Calculated properties

| compound | symmetry | functional | volume [Å³ per atom] |
|---|---|---|---|
| Se1 Te1 Zn2 | Pm | DFT (PBEsol) | 25.0 |
| HfZr2TiN4 | P4mm | DFT (PBE) | 11.5 |